Computed values

Task: estimate the r²SCAN+rVV10 result for a freestanding HfO2 membrane with (-111) faces and 5 cation layers, derived from the monoclinic P21/c polymorph (1 × 3 O removed and 1 × 2 N added per 44 Å² of each surface) (remark: not checked against measurements).
Answer: surface energy (mean of both faces, relative to the crystal and free NH3 and H2O at 0 K) 3.57 J/m2, excess energy over the bulk monoclinic (P21/c) polymorph and free NH3 and H2O molecules at 0 K 971.7 meV per cation, ΔE per 3 O → 2 N substitution (vs. bare film, NH3 in, H2O out, negative if favorable) 5.626 eV, magnitude of the vacuum-level step across the film 0.00 eV and IP − IP_bare (each from the bulk valence band edge and averaged over both faces) -0.35 eV

Q: What does r²SCAN+rVV10 on rescaled PBEsol geometries give for the (3 -1 1) face of RuAl (ruthenium aluminide) in Pm-3m (unreconstructed, vicinal to Al-ended (100), third lowest-energy edge termination in PBEsol at midway chemical potentials, whose least coordinated atom is Al with 7 neighbours, with 1 fewer Al atom per period than the crystal and its terraces would have) (remark: not checked against measurements; run without spin, though a magnetic state lies lower)?
A: The surface energy (chemical potentials midway between the pure elements' limits) is 2.72 J/m2.

Task: estimate the PBEsol on r²SCAN+rVV10 geometries result for a free-standing (100) film of 6 cation layers cut from monoclinic (P21/c) ZrO2 (with 1 NH3 taken up on each face per 28 Å² cell) (remark: not checked against measurements).
Answer: surface energy (mean of both faces, relative to the crystal and free NH3 at 0 K) 0.76 J/m2, relative energy ΔE taking the bulk m-phase (P21/c) and isolated NH3 at 0 K as zero 219.5 meV per cation and integral adsorption energy per NH3, starting from the uncovered film (negative for exothermic uptake) -1.443 eV

Task: estimate the LDA on rescaled PBEsol geometries result for a (210)-oriented surface of Cu (copper) in Fm-3m (vicinal to (110), no surface reconstruction) (remark: not checked against measurements).
Answer: surface energy 2.17 J/m2
In experiments on Cu (Fm-3m), the mean surface energy is 1.78 J/m².

Q: What does r²SCAN on r²SCAN+rVV10 geometries give for a free-standing (112) film of 6 cation layers cut from anatase (I41/amd) TiO2 (with 3 HF taken up on each face per 29 Å² cell) (remark: not checked against measurements)?
A: The surface energy (mean of both faces, relative to the crystal and free HF at 0 K) is -1.09 J/m2 and the integral adsorption energy per HF, starting from the uncovered film (negative for exothermic uptake) is -1.260 eV.

Q: What does PBEsol on r²SCAN+rVV10 geometries give for a free-standing (100) film of 5 cation layers cut from rutile (P42/mnm) SnO2 (bare) (remark: not checked against measurements)?
A: The surface energy (mean of both faces) is 1.27 J/m2, the energy relative to bulk rutile (P42/mnm) is 481.7 meV per cation and the magnitude of the vacuum-level step across the film is 0.00 eV.

Task: estimate the r²SCAN+rVV10 result for a freestanding (110)-oriented cubic fluorite CeO2 (Fm-3m) film 8 cation layers thick (substitutional NH on O sites, 2 per side per 42 Å² cell) (remark: not checked against measurements).
Answer: surface energy (mean of both faces, relative to the crystal and free NH3 and H2O at 0 K) 2.42 J/m2, energy relative to the bulk cubic (fluorite, Fm-3m) phase and free NH3 and H2O at 0 K 787.7 meV per cation and ΔE per O → NH substitution vs. the bare slab (NH3 in, H2O out, negative if favorable) 1.286 eV

Task: estimate the one-shot HSE06 on r²SCAN+rVV10 orbitals and geometries result for a slab model of the tetragonal Hf0.5Zr0.5O2 (112) surface (P42/nmc, free-standing, 8 cation layers) (bare slab biaxially strained by +3%, Hf and Zr on alternating cation planes, indices based on a 3.6 × 3.6 × 5.2 Å unit cell) (remark: not checked against measurements; it may have no barrier to the lower form; only metastable).
Answer: surface energy (mean of both faces, relative to the equally strained crystal) 1.49 J/m2 and formation energy from unstrained monoclinic (P21/c) bulk 622.0 meV per cation

Q: What does HSE06 on r²SCAN+rVV10 geometries give for a free-standing (0001) film of 4 cation layers cut from α (corundum, R-3c) Ga2O3 (indexed on a 5.0 × 5.0 × 13.4 Å cell, bare) (remark: not checked against measurements)?
A: The surface energy (mean of both faces) is 1.07 J/m2, the energy relative to the bulk β (C2/m) phase is 432.3 meV per cation, the energy of the crystal that it was cut from relative to the bulk β (C2/m) phase is 73.3 meV per cation and the magnitude of the vacuum-level step across the film is 0.00 eV.

Task: estimate the r²SCAN+rVV10//rev-vdW-DF2 result for a (221)-oriented surface of NiSi2 (nickel disilicide) in Fm-3m (outer planes as cut: Si2/Ni/Si2/Ni at depths of 0.0/0.5/0.9/1.4 Å) (remark: not checked against measurements).
Answer: surface energy (at mid-range chemical potentials) 1.67 J/m2

Q: What does r²SCAN+rVV10 give for a free-standing (0001) film of 4 cation layers cut from wurtzite (P63mc) AlN (2×2 cell, with 3 × (F⁻ added on the positive face and H⁺ added on the negative face) per 33 Å² cell) (remark: not checked against measurements)?
A: The surface energy (mean of both faces, relative to the crystal and free HF at 0 K) is 0.01 J/m2 and the 0 K formation energy E_form relative to wurtzite bulk (P63mc) and HF(g) is 4.0 meV per cation.

Task: estimate the r²SCAN+rVV10//rev-vdW-DF2 result for a (103)-oriented surface of NbAl3 (niobium trialuminide) in I4/mmm (outer planes as cut: Al/Al/Al/Nb at depths of 0.0/0.6/1.2/1.7 Å, axes: 3.8 × 3.8 × 8.6 Å) (remark: not checked against measurements).
Answer: surface energy (at mid-range chemical potentials) 2.06 J/m2